[r2SCAN molecular dynamics] Al2O3, recoiling Al atom, corundum structure, bonded to 6 O, 190-atom cell at 0 K, kicked about 3° off the line of one of its bonds, away from that neighbour, 14° from pointing at a bonded neighbour, 61° from the c axis, on a line that passes 0.5 Å from the O atom 1.9 Å ahead, one trajectory after a recoil of 29.7 eV: time of maximum E_pot = 59.2 fs, recoil atom displacement at peak potential energy = 1.76 Å, closest approach between any two aluminum atoms in the cell = 2.10 Å, minimum Al–O distance reached in the cell = 1.23 Å, closest approach between any two oxygen atoms in the cell = 1.31 Å
[HSE06 on r2SCAN geometries] reduced-density amorphous InGaZnO₄ (ρ = 4.75 g cm⁻³), Ga atom (bonded to 4 O; 2.70 Å from the defect) at interstitial H (charge -1; as a hydroxyl; nearest metals Ga at 2.3 Å, Zn at 2.5 Å, Ga at 2.7 Å, Ga at 2.8 Å and Zn at 3.0 Å) (remark: such values missed their lab check; a learned potential made the glass; it may ionize in a larger cell; metals trap two of the electrons, and in HSE06 such forms are almost never as stable as charge +1; includes a lasting rearrangement of the glass): ⁷¹Ga QCC (C_Q) = 19.5 MHz
[HSE06 + Boltzmann transport with a constant relaxation time] cubic Au₃Cd [Pm-3m, cubic], after r2SCAN structural relaxation (remark: the same calculation in r2SCAN missed its lab check on Hall coefficients for a constant mean free path): ordinary low-field Hall coefficient RH at 295 K (negative for electrons) = -0.367 ×10⁻¹⁰ m³/C
[r²SCAN] cubic indium monoantimonide (InSb) [F-43m, cubic], tensile axis ∥ [100], all other σij = 0: σ_true at 15% tensile strain = 6.88 GPa, σ_true at 17.5% tensile strain = 7.90 GPa, σ_true at 20% tensile strain = 8.80 GPa, σ_true at 22.5% tensile strain = 9.50 GPa, σ_true at 25% tensile strain = 10.0 GPa, σ_true at 27.5% tensile strain = 10.4 GPa
[r2SCAN+rVV10] threefold-coordinated (sp²) amorphous BN, reaction B-N + NH3 → B-NH2 + H-N of one molecule with one B-N bond, product, from one representative scissile bond (1.47 Å) with the attacked B centre bound to 3 N and the leaving-group N bound to 3 B at 110° and 122° to the scissile bond (remark: the glass is a bond-switching model; other bonds change too; the attacked bond doesn't fully break): net Bader charge of the boron atom under attack = 2.26 e, QTAIM charge of the leaving N atom = -1.93 e, AIM charge on the nitrogen atom from the reactant molecule = -1.55 e, Bader charge on the transferred H atom = 0.44 e
[rev-vdW-DF2//r2SCAN+rVV10] clean Ru(0001) surface, full inhibitor layer of acetic acid (bound by AcOH → C2H3O2* + ½ H2), surface cell area 1.57 nm², 7.6 molecules nm⁻² (remark: r2SCAN+rVV10 missed its lab check on layers' densities and losses): average energy change of the reaction per molecule = -1.41 eV, ΔEr of re-attaching the weakest-held molecule = -1.07 eV
[r2SCAN with HSE06 band edges] monoclinic ordered Sc₀.₁₂₅Al₀.₈₇₅N [Cm, monoclinic], B on the N site, ordered alloy structure, 2a position with 4 bonds to Al averaging 1.94 Å in the host, growth conditions minimizing the defect formation energy, μ − μ(element) = -0.7 eV for B and -3.05 eV for N (remark: the host itself is unstable; the chemical potentials are unsure; not checked against measurements): defect formation energy at the valence band maximum (q = +2) = 0.58 eV, defect formation energy at the valence band maximum (q = +1) = 2.17 eV, defect formation energy at the valence band maximum (q = 0) = 4.24 eV, defect formation energy at the valence band maximum (q = -1) = 7.02 eV, defect formation energy at the valence band maximum (q = -2) = 10.52 eV, formation energy (EF = Eg/2) = 4.24 eV
[r2SCAN+rVV10] clean Cu(111) surface, reaction Zr(NMe2)4 → C8H23N4Zr* + H* (by C-H scission; Zr(NMe2)4 = tetrakis(dimethylamido)zirconium) at a full inhibitor layer of acetic acid (bound by AcOH → C2H3O2* + ½ H2; 6.7 per nm²), less one molecule per cell,, A = 1.48 nm² per cell (remark: not checked against measurements; an unconfirmed saddle; the inhibitors move aside, over an unknown barrier): saddle-point energy relative to the isolated reactants = -0.36 eV, activation barrier relative to the adsorbed state = 0.55 eV, change in transition-state energy on inhibition, inhibited minus uninhibited, most favourable site on each surface = 0.85 eV